Computed values

When W$_{5}$Nb$_{2}$C$_{4}$O$_{2}$N$_{2}$ in P6$_{3}$/mmc is calculated with DFT (r2SCAN), the calculated energy gap is 0.0 eV.